DFT results

| crystal | space group | case | theory | result |
|---|---|---|---|---|
| orthorhombic SrRuO3 | - | - | PBEsol | longest Ru–neighbour distance in the first coordination sphere 1.982 angstrom |
| TaMoRu2Ni2Si6 | No. 8 | uniaxial strain ε = +2% along [001] | r²SCAN | longest Ru–neighbour distance in the first coordination sphere 2.534 angstrom; average strain perpendicular to the loading direction -0.825 % |
| V6CrRu | No. 65 | P = 10 GPa | r²SCAN | longest Ru–neighbour distance in the first coordination sphere 2.542 angstrom; volume change -3.973 % |
| MoRu5 | Cmmm | at 3 GPa | r²SCAN | longest Ru–neighbour distance in the first coordination sphere 2.717 angstrom; volume change -0.908 % |